Relaxed structures from a DFT study of S on As's site at the Ga core of the Frank partial of vacancy type in GaAs (F-43m)

They can include metastable forms and reference structures, such as a clean host or a free molecule. Learned potentials proposed many of the starting structures, and made any amorphous part.

The defect in the dipole's cell (As307Ga308S, charge +1), relaxed in r2SCAN:
616
Lattice="21.3215 -21.2769 -1.8854 20.0624 21.2769 1.9412 0 0 16.0337" pbc="T T T"
As 23.967 -11.878 0.05
Ga 26.284 -11.049 0.03
As 26.287 -8.589 0.036
Ga 28.53 -7.625 0.019
As 33.071 -7.456 0.032
Ga 7.867 -6.642 0.043
Ga 35.277 -6.263 0.05
As 21.725 -5.309 0.045
As 28.528 -5.216 0.012
Ga 24.026 -4.541 0.037
As 7.917 -4.172 0.032
Ga 30.564 -3.879 0.035
As 35.272 -3.736 0.046
Ga 10.28 -3.618 -0.031
Ga 3.355 -2.958 0.03
As 24.104 -2.11 0.033
Ga 26.363 -1.226 0.031
As 3.497 -0.472 0.042
As 37.712 -0.355 0.048
As 19.106 -18.344 0.091
Ga 21.493 -17.581 0.093
As 21.582 -15.118 0.072
Ga 23.939 -14.342 0.06
Ga 16.947 -14.101 0.077
As 17.002 -11.636 0.07
Ga 19.347 -10.949 0.064
Ga 12.431 -10.403 0.077
As 19.38 -8.499 0.062
As 12.447 -7.949 0.089
Ga 21.7 -7.755 0.054
Ga 14.815 -7.389 0.059
As 14.849 -4.958 0.061
Ga 17.194 -4.327 0.067
Ga 37.638 -2.851 0.052
As 17.245 -1.908 0.09
Ga 29.55 -1.699 0.069
Ga 19.556 -1.17 0.071
Ga 12.703 -0.593 0.096
Ga 14.954 2.118 0.217
As 12.599 1.739 0.872
Ga 9.468 7.579 1.776
As 7.36 6.186 1.936
As 14.093 7.656 1.924
As 9.526 10.046 1.865
Ga 11.687 11.332 1.91
Ga 27.458 -14.295 2.033
As 27.473 -11.79 2.04
Ga 29.684 -10.625 2.014
As 29.763 -8.159 2.033
Ga 25.147 -7.772 2.043
Ga 31.895 -6.784 2.04
As 25.156 -5.32 2.04
Ga 27.407 -4.385 2.021
As 31.893 -4.273 2.041
As 4.505 -3.836 2.033
Ga 6.895 -3.168 2.034
Ga 34.059 -2.927 2.048
As 27.734 -1.958 2.025
Ga 22.997 -1.247 2.048
As 7.173 -0.654 2.023
As 34.069 -0.304 2.041
Ga 4.814 0.316 2.02
Ga 31.881 0.997 2.031
As 22.991 1.178 2.043
Ga 25.298 1.949 2.029
As 4.968 2.819 2.01
As 32.158 3.477 2.02
Ga 7.375 3.605 2.017
Ga 34.544 4.032 2.023
As 25.304 4.356 2.02
As 18.537 4.524 2.044
Ga 27.647 4.927 2.019
Ga 20.825 5.304 2.026
As 34.653 6.518 2.012
As 27.726 7.359 2.004
As 20.846 7.742 1.993
Ga 30.105 7.863 2.007
Ga 23.161 8.478 1.997
Ga 16.339 8.583 1.962
As 30.126 10.32 1.998
As 23.189 10.921 1.982
As 16.309 11.025 1.95
Ga 25.529 11.603 1.988
Ga 18.615 11.865 1.964
As 25.564 14.051 1.978
As 18.639 14.321 1.955
Ga 20.979 15.103 1.966
As 21.045 17.563 1.959
As 22.679 -18.409 2.102
Ga 17.939 -17.491 2.094
As 25.117 -15.15 2.066
As 18.063 -15.012 2.08
Ga 20.424 -14.279 2.077
As 20.479 -11.815 2.067
As 13.549 -11.335 2.07
Ga 22.813 -11.049 2.057
Ga 15.901 -10.715 2.073
As 22.84 -8.589 2.054
As 15.925 -8.265 2.074
As 8.961 -7.568 2.055
Ga 18.271 -7.622 2.067
Ga 11.31 -6.964 2.064
As 18.304 -5.185 2.068
As 11.327 -4.48 2.07
Ga 20.619 -4.453 2.055
Ga 13.736 -4.113 2.068
As 20.693 -2.018 2.06
As 13.707 -1.717 2.076
Ga 16.083 -1.074 2.082
Ga 38.953 0.454 2.051
As 16.257 1.317 2.093
Ga 18.523 2.095 2.063
Ga 13.992 5.262 2.127
As 11.564 4.753 2.535
As 12.743 1.503 3.387
As 10.844 6.896 3.656
Ga 12.897 8.281 3.905
As 12.89 10.714 3.922
As 15.148 14.25 3.943
As 17.499 17.598 3.946
As 19.97 20.875 3.948
Ga 26.273 -11.046 4.044
As 26.283 -8.584 4.046
As 12.451 -7.937 4.045
Ga 28.511 -7.584 4.027
As 33.076 -7.468 4.042
As 28.499 -5.184 4.038
Ga 24.015 -4.545 4.048
Ga 30.554 -3.882 4.041
As 35.28 -3.736 4.049
Ga 3.353 -2.961 4.028
Ga 29.557 -1.693 4.021
Ga 26.371 -1.223 4.045
As 3.502 -0.477 4
Ga 1.163 0.395 3.996
As 30.538 0.504 4.039
Ga 35.364 0.519 4.037
As 26.404 1.154 4.045
Ga 21.862 2.018 4.05
Ga 15.04 2.113 4.027
As 8.553 2.614 4.045
As 35.618 3.048 4.032
Ga 3.748 3.649 3.996
As 28.738 4.12 4.042
As 21.916 4.451 4.037
Ga 31.126 4.482 4.037
Ga 24.223 5.187 4.043
Ga 17.43 5.347 4.045
As 31.213 6.938 4.017
Ga 33.577 7.482 4.019
As 24.275 7.617 4.001
As 17.439 7.78 3.987
Ga 26.613 8.275 3.987
Ga 19.736 8.586 3.998
As 26.644 10.708 3.986
As 19.75 11.034 3.975
Ga 29.018 11.249 4
Ga 15.132 11.771 3.951
Ga 22.077 11.795 3.983
As 22.121 14.252 3.973
Ga 24.475 14.967 3.983
Ga 17.468 15.129 3.956
Ga 19.871 18.398 3.956
As 19.107 -18.345 4.102
Ga 21.494 -17.585 4.107
As 21.58 -15.121 4.084
Ga 23.936 -14.346 4.074
Ga 16.945 -14.107 4.082
As 23.96 -11.88 4.062
As 17.002 -11.642 4.075
Ga 19.347 -10.951 4.072
Ga 12.439 -10.391 4.06
As 19.381 -8.501 4.069
Ga 21.702 -7.757 4.059
Ga 14.815 -7.369 4.084
Ga 7.86 -6.638 4.059
Ga 35.277 -6.263 4.057
As 21.718 -5.312 4.06
As 14.846 -4.932 4.094
Ga 17.198 -4.324 4.076
As 7.902 -4.165 4.063
Ga 37.64 -2.85 4.063
As 24.112 -2.113 4.052
As 17.25 -1.905 4.066
Ga 19.562 -1.166 4.056
Ga 12.707 -0.784 4.135
As 37.711 -0.354 4.053
Ga 8.247 0.111 4.147
As 19.564 1.264 4.091
As 15.168 4.506 4.087
Ga 10.27 -3.643 4.176
Ga 11.025 3.098 4.251
As 10.352 -1.223 4.815
Ga 28.617 1.832 4.8
Ga 9.556 7.326 5.785
As 9.598 9.878 5.831
As 7.347 6.145 5.9
As 13.992 7.526 5.938
Ga 11.685 11.31 5.925
Ga 27.492 -14.316 6.047
As 27.488 -11.807 6.035
Ga 29.713 -10.67 5.956
As 29.776 -8.188 6.001
Ga 25.144 -7.767 6.048
Ga 31.893 -6.782 6.038
As 31.892 -4.268 6.044
As 4.469 -3.851 6.041
As 34.129 -0.334 6.048
Ga 4.666 0.336 6.03
Ga 31.94 0.877 6.039
Ga 25.226 1.909 6.044
As 4.951 2.819 5.999
As 32.155 3.414 6.03
Ga 7.374 3.596 6.017
Ga 34.529 4.022 6.035
As 25.346 4.338 6.03
Ga 27.673 5.064 6.025
Ga 20.808 5.293 6.041
As 34.65 6.51 6.026
As 27.712 7.459 6.012
As 20.859 7.734 5.997
Ga 30.108 7.884 6.015
Ga 16.249 8.516 5.98
Ga 23.171 8.479 6.002
As 30.135 10.336 6.007
As 23.191 10.92 5.989
As 16.282 10.98 5.962
Ga 25.534 11.584 5.996
Ga 18.592 11.843 5.975
As 25.563 14.037 5.99
As 18.627 14.306 5.963
Ga 20.97 15.095 5.972
As 21.04 17.557 5.962
As 22.691 -18.407 6.114
Ga 17.937 -17.49 6.102
As 25.136 -15.151 6.074
As 18.059 -15.011 6.09
Ga 20.419 -14.279 6.085
As 20.476 -11.815 6.077
As 13.538 -11.316 6.077
Ga 22.809 -11.046 6.066
Ga 15.899 -10.729 6.079
As 22.839 -8.587 6.063
As 15.926 -8.284 6.076
As 8.975 -7.574 6.061
Ga 18.269 -7.627 6.074
Ga 11.359 -7.092 6.077
As 25.156 -5.315 6.054
As 18.301 -5.193 6.079
As 11.413 -4.664 6.083
Ga 20.614 -4.459 6.069
Ga 27.406 -4.377 6.051
Ga 13.748 -4.01 6.099
Ga 6.837 -3.169 6.064
Ga 34.075 -2.943 6.054
As 20.666 -2.026 6.068
As 27.752 -1.952 6.051
As 13.856 -1.565 6.141
Ga 22.975 -1.258 6.054
Ga 16.204 -1.032 6.086
As 6.924 -0.638 6.083
Ga 38.962 0.452 6.059
As 22.948 1.167 6.052
As 16.057 1.37 6.133
Ga 18.388 2.11 6.078
As 18.508 4.536 6.069
Ga 13.896 5.077 6.073
As 12.103 3.439 6.385
As 10.383 -1.187 7.341
Ga 28.617 1.833 7.272
As 10.699 6.871 7.846
Ga 12.829 8.201 7.936
As 12.873 10.664 7.935
Ga 26.285 -11.049 8.042
As 26.288 -8.589 8.045
Ga 28.53 -7.625 8.012
As 33.071 -7.457 8.048
As 28.528 -5.215 8.049
As 7.917 -4.172 8.048
Ga 10.28 -3.618 7.984
Ga 3.355 -2.958 8.047
Ga 29.552 -1.699 8.022
Ga 26.362 -1.225 8.029
Ga 8.334 0.205 7.963
Ga 1.162 0.396 8.035
As 30.533 0.499 8.036
As 26.408 1.152 8.043
As 8.584 2.822 8.045
As 35.617 3.044 8.039
Ga 3.769 3.649 8.005
As 28.737 4.125 8.012
As 21.923 4.451 8.039
Ga 31.126 4.48 8.02
Ga 24.226 5.19 8.015
As 31.213 6.938 8.019
Ga 33.573 7.495 8.024
As 24.272 7.619 8.013
As 17.448 7.78 7.98
Ga 26.611 8.272 8.033
Ga 19.742 8.583 7.991
As 26.64 10.705 8.012
As 19.75 11.03 7.979
Ga 29.012 11.247 8.01
Ga 15.111 11.756 7.957
Ga 22.075 11.79 7.989
As 15.141 14.243 7.952
As 22.112 14.245 7.98
Ga 24.462 14.956 7.987
Ga 17.464 15.127 7.964
As 17.5 17.598 7.957
Ga 19.877 18.401 7.966
As 19.994 20.878 7.956
As 19.106 -18.344 8.107
Ga 21.493 -17.581 8.11
As 21.582 -15.118 8.088
Ga 23.939 -14.342 8.075
Ga 16.946 -14.103 8.093
As 23.967 -11.878 8.065
As 17.001 -11.637 8.087
Ga 19.347 -10.95 8.081
Ga 12.431 -10.404 8.094
As 19.38 -8.499 8.079
As 12.447 -7.949 8.106
Ga 21.7 -7.755 8.067
Ga 14.815 -7.39 8.075
Ga 7.867 -6.641 8.06
Ga 35.277 -6.263 8.069
As 21.725 -5.309 8.077
As 14.85 -4.958 8.077
Ga 24.026 -4.541 8.061
Ga 17.194 -4.327 8.082
Ga 30.564 -3.88 8.051
As 35.271 -3.737 8.07
Ga 37.637 -2.851 8.075
As 24.104 -2.11 8.061
As 17.245 -1.909 8.104
Ga 19.556 -1.17 8.081
Ga 12.703 -0.593 8.111
As 3.497 -0.472 8.059
As 37.712 -0.356 8.066
Ga 35.365 0.515 8.06
As 19.567 1.259 8.052
Ga 21.862 2.019 8.054
As 15.111 4.522 8.116
Ga 17.386 5.35 8.078
Ga 14.955 2.118 8.232
Ga 10.725 4.36 8.161
As 12.6 1.739 8.886
Ga 9.466 7.578 9.807
As 14.093 7.655 9.938
As 9.525 10.044 9.901
Ga 11.686 11.331 9.929
Ga 29.676 -10.612 10.044
As 29.754 -8.127 10.05
Ga 25.143 -7.78 10.047
Ga 27.403 -4.381 10.027
As 4.506 -3.836 10.049
As 7.173 -0.653 10.04
Ga 4.814 0.316 10.038
Ga 31.877 0.985 10.045
As 4.968 2.818 10.027
As 32.155 3.469 10.04
Ga 7.375 3.604 10.035
Ga 34.541 4.029 10.041
As 25.301 4.359 10.04
Ga 27.646 4.926 10.036
Ga 20.824 5.304 10.042
As 7.359 6.186 9.955
As 34.651 6.515 10.029
As 27.726 7.359 10.022
As 20.846 7.742 10.008
Ga 30.104 7.863 10.024
Ga 23.16 8.479 10.013
Ga 16.339 8.583 9.978
As 30.126 10.32 10.016
As 23.189 10.922 9.998
As 16.309 11.025 9.965
Ga 25.529 11.604 10.005
Ga 18.615 11.864 9.98
As 25.564 14.051 9.994
As 18.638 14.321 9.971
Ga 20.979 15.102 9.982
As 21.045 17.562 9.975
As 22.68 -18.408 10.119
Ga 17.94 -17.491 10.111
As 25.117 -15.147 10.083
As 18.063 -15.013 10.097
Ga 20.424 -14.279 10.094
Ga 27.458 -14.294 10.052
As 20.479 -11.815 10.084
As 27.472 -11.786 10.055
As 13.547 -11.338 10.087
Ga 22.814 -11.049 10.071
Ga 15.899 -10.717 10.09
As 22.837 -8.59 10.069
As 15.923 -8.267 10.091
As 8.96 -7.568 10.071
Ga 18.268 -7.623 10.083
Ga 11.31 -6.964 10.08
Ga 31.906 -6.793 10.06
As 25.163 -5.326 10.081
As 18.296 -5.187 10.087
As 11.326 -4.48 10.086
Ga 20.607 -4.452 10.074
As 31.877 -4.292 10.062
Ga 13.734 -4.113 10.083
Ga 6.896 -3.168 10.05
Ga 34.061 -2.927 10.074
As 20.681 -2.017 10.076
As 27.728 -1.962 10.077
As 13.707 -1.718 10.091
Ga 22.98 -1.242 10.059
Ga 16.083 -1.074 10.096
As 34.069 -0.307 10.058
Ga 38.954 0.454 10.068
As 22.986 1.182 10.061
As 16.256 1.317 10.108
Ga 25.293 1.954 10.051
Ga 18.522 2.095 10.077
As 18.537 4.524 10.059
Ga 13.993 5.261 10.142
As 11.567 4.749 10.553
As 12.744 1.5 11.402
As 10.849 6.889 11.677
Ga 12.901 8.278 11.921
As 12.895 10.71 11.938
Ga 28.51 -7.569 12.043
Ga 3.356 -2.961 12.045
Ga 29.482 -1.677 12.037
As 3.502 -0.477 12.017
Ga 1.164 0.396 12.013
Ga 15.041 2.112 12.044
As 35.618 3.046 12.049
Ga 3.749 3.65 12.013
As 31.211 6.934 12.034
Ga 33.575 7.479 12.036
As 24.273 7.621 12.017
As 17.44 7.779 12.002
Ga 26.612 8.275 12.004
Ga 19.736 8.585 12.014
As 26.643 10.709 12.003
As 19.75 11.034 11.991
Ga 29.017 11.249 12.016
Ga 15.135 11.769 11.968
Ga 22.077 11.795 12
As 15.152 14.247 11.959
As 22.122 14.252 11.989
Ga 24.475 14.967 12
Ga 17.471 15.128 11.973
As 17.503 17.597 11.965
Ga 19.874 18.399 11.974
As 19.97 20.875 11.966
As 19.109 -18.343 12.119
Ga 21.497 -17.582 12.123
As 21.583 -15.117 12.101
Ga 23.94 -14.339 12.091
Ga 16.944 -14.109 12.099
As 23.966 -11.869 12.079
As 17 -11.643 12.091
Ga 19.345 -10.953 12.089
Ga 26.283 -11.039 12.061
Ga 12.437 -10.392 12.076
As 26.278 -8.56 12.063
As 19.378 -8.503 12.086
As 12.449 -7.938 12.061
Ga 21.698 -7.76 12.076
As 33.085 -7.477 12.059
Ga 14.813 -7.37 12.101
Ga 7.86 -6.638 12.076
Ga 35.285 -6.269 12.074
As 21.706 -5.315 12.077
S 28.497 -5.165 12.054
As 14.84 -4.933 12.11
Ga 23.996 -4.539 12.065
Ga 17.19 -4.324 12.093
As 7.902 -4.165 12.08
Ga 30.564 -3.809 12.058
As 35.284 -3.741 12.066
Ga 37.646 -2.848 12.08
As 24.073 -2.111 12.07
As 17.244 -1.905 12.083
Ga 19.554 -1.163 12.072
Ga 26.325 -1.234 12.062
As 37.711 -0.353 12.071
As 30.535 0.484 12.056
Ga 35.364 0.517 12.054
As 26.398 1.144 12.062
As 19.56 1.266 12.108
Ga 21.856 2.022 12.066
As 8.553 2.612 12.062
As 28.736 4.11 12.058
As 15.17 4.505 12.102
As 21.914 4.454 12.053
Ga 31.123 4.476 12.054
Ga 24.22 5.192 12.059
Ga 17.431 5.347 12.062
Ga 10.27 -3.643 12.193
Ga 12.708 -0.785 12.151
Ga 8.247 0.11 12.164
Ga 11.026 3.094 12.267
As 10.353 -1.223 12.832
Ga 28.614 1.821 12.816
Ga 9.557 7.324 13.801
As 9.599 9.882 13.849
As 7.347 6.146 13.916
Ga 11.693 11.303 13.942
Ga 29.705 -10.656 13.96
As 29.766 -8.154 14.019
As 25.163 -5.321 14.047
As 27.747 -1.957 14.032
Ga 4.666 0.336 14.047
As 4.952 2.82 14.016
As 32.152 3.405 14.045
Ga 7.375 3.595 14.034
As 25.343 4.34 14.044
Ga 27.672 5.06 14.04
As 34.648 6.507 14.043
As 13.996 7.524 13.955
As 27.712 7.456 14.028
As 20.858 7.734 14.015
Ga 30.107 7.883 14.031
Ga 16.252 8.514 13.997
Ga 23.17 8.48 14.02
As 30.133 10.335 14.024
As 23.19 10.921 14.006
As 16.285 10.978 13.978
Ga 25.534 11.584 14.013
Ga 18.595 11.842 13.992
As 25.563 14.037 14.007
As 18.629 14.305 13.98
Ga 20.973 15.094 13.989
As 21.044 17.557 13.979
As 22.692 -18.406 14.131
Ga 17.937 -17.49 14.118
As 25.136 -15.148 14.091
As 18.06 -15.01 14.106
Ga 20.42 -14.278 14.103
Ga 27.493 -14.315 14.062
As 20.477 -11.814 14.094
As 27.487 -11.802 14.053
As 13.537 -11.316 14.094
Ga 22.81 -11.047 14.085
Ga 15.898 -10.73 14.096
As 22.835 -8.587 14.081
As 15.924 -8.285 14.093
Ga 25.141 -7.774 14.076
As 8.974 -7.575 14.078
Ga 18.267 -7.628 14.092
Ga 11.359 -7.092 14.093
Ga 31.904 -6.79 14.052
As 18.292 -5.193 14.094
As 11.412 -4.664 14.1
Ga 20.602 -4.458 14.084
Ga 27.403 -4.372 14.079
As 31.876 -4.286 14.057
Ga 13.747 -4.01 14.118
As 4.47 -3.851 14.058
Ga 6.837 -3.169 14.081
Ga 34.077 -2.943 14.061
As 20.652 -2.025 14.086
Ga 22.956 -1.253 14.076
Ga 16.204 -1.031 14.105
As 6.924 -0.638 14.1
As 34.129 -0.337 14.066
Ga 38.963 0.453 14.076
Ga 31.936 0.865 14.06
As 22.942 1.171 14.068
Ga 25.22 1.913 14.054
Ga 18.386 2.111 14.097
Ga 34.526 4.019 14.051
As 18.507 4.536 14.087
Ga 13.898 5.076 14.089
Ga 20.807 5.293 14.059
As 13.855 -1.565 14.159
As 16.055 1.371 14.151
As 12.107 3.435 14.4
Ga 28.617 1.831 15.289
As 10.383 -1.187 15.359
As 10.705 6.864 15.857
Ga 8.334 0.204 15.98
As 26.405 1.151 16.044
Ga 3.769 3.65 16.021
As 28.737 4.123 16.028
Ga 31.125 4.48 16.033
Ga 24.226 5.19 16.032
As 31.212 6.937 16.034
Ga 33.572 7.495 16.04
As 24.271 7.619 16.03
As 17.448 7.779 15.998
Ga 12.832 8.199 15.952
Ga 26.611 8.272 16.049
Ga 19.743 8.583 16.009
As 12.878 10.661 15.953
As 26.64 10.704 16.029
As 19.751 11.03 15.998
Ga 29.012 11.247 16.026
Ga 15.115 11.754 15.974
Ga 22.076 11.79 16.007
As 15.146 14.241 15.969
As 22.113 14.245 15.997
Ga 24.462 14.956 16.004
Ga 17.468 15.126 15.98
As 17.505 17.598 15.972
Ga 19.881 18.402 15.982
As 19.995 20.879 15.973
Ga 1.162 0.397 16.052
As 30.533 0.499 16.059
Ga 35.365 0.515 16.08
As 19.567 1.26 16.071
Ga 21.862 2.019 16.074
As 8.585 2.821 16.062
As 35.618 3.044 16.055
As 15.11 4.522 16.134
As 21.922 4.451 16.057
Ga 17.386 5.349 16.097
Ga 10.727 4.353 16.176
